PBEsol predicts that Cd5SeTe4 [I4/mmm] (at 3 GPa) has an atomic volume of 25.0 Å³/atom.

r2SCAN+rVV10 gives NiPSe3 [R3, no. 146] (biaxially strained by -1.5% in the (0001) plane) an atomic volume of 21.0 Å³/atom.